First-principles data

Calculations on WRh₃Ir₂ (Pmmn, #59) with DFT (r2SCAN) yield a tungsten electric field gradient (Vzz) of 9.49 ×10²¹ V/m² and an asymmetry parameter η of the W EFG tensor of 0.19.